Crystal  Space group  Method  Reflectance at a wavelength of 450 nm [%]  Reflectance at a wavelength of 550 nm [%]  Reflectance at a wavelength of 633 nm [%]  Reflectance at a wavelength of 650 nm [%]
cubic VFe4Rh  #216  r2SCAN meta-GGA  53  59  59  60
tetragonal NbRh2Pt6  #136  r2SCAN meta-GGA  69  64  65  66
cubic TiTaWIr  #216  r2SCAN meta-GGA  59  63  67  65
hexagonal NbVCAs  #186  r2SCAN meta-GGA  47  52  56  56